{"compound": "BaMgOS", "space_group": "P63mc", "method": "SevenNet-l3i5 (machine-learned potential)", "volume per atom [A^3/atom]": 23.2}
{"compound": "In2Ga3Sb2As3", "space_group": "Imm2", "method": "r2SCAN", "volume per atom [A^3/atom]": 27.4}